Computed values

TiSi2O6 in C2, #5, +1.2% strain applied along the [010] axis | PBEsol (remark: doubtful) | conduction-band effective mass: 5.07 m_e
tetragonal CaTiO3 in I4/mcm, #140 | LDA (remark: doubtful) | conduction-band effective mass: 0.75 m_e